Simulation summary

am-Al2O3 with a surface F concentration of 7.2 at./nm², surface F atom (bonded to Al; accepting an H bond from Br; 0.4 Å above the adsorbate-free surface's top heavy atom) beside intact adsorbed HBr, coverage = 0.90/nm2 by PBEsol ΔSCF on r²SCAN+rVV10 geometries (remark: its lab check passed, but had no case like this; one small patch, and a learned potential made the glass; the surface is metastable, as it has a lower form; a bond of the surface opens) => core-level F 1s binding energy (from the vacuum level of the adsorbate-free surface, calibrated to one measured line) 691.82 eV
hydroxylated monoclinic HfO2(-111), with 2.3 terminal OH and 2.3 bridging OH per nm², F atom (in F5W; bonded to W; F-W 1.85 Å) of the adsorbed product of the step O-H* + WF6 → O-WF5* + HF, coverage 0.76 per nm² by PBEsol ΔSCF on r²SCAN+rVV10 geometries (remark: its lab check passed, but had no case like this; the product may have lower forms) => core-level F 1s binding energy (from the vacuum level of the adsorbate-free surface, calibrated to one measured line) 689.88 eV
a-SiO2 (4.1 OH/nm²), F atom (bonded to Si of the surface) of reacted WF6 (split into F5W (on O) and F (on Si)), coverage = 0.69/nm2 by HSE06 ΔSCF on r²SCAN+rVV10 geometries (remark: its lab check passed, but had no case like this; one small patch, and a learned potential made the glass; the surface is metastable, as it has a lower form; other products may be lower) => core-level F 1s binding energy (from the vacuum level of the adsorbate-free surface, calibrated to one measured line) 692.47 eV